DFT results

IrSnSe [P21/c]; DFT (LDA) (remark: doubtful: it includes the strain energy of another functional's geometry); energy of formation: -0.36 eV/atom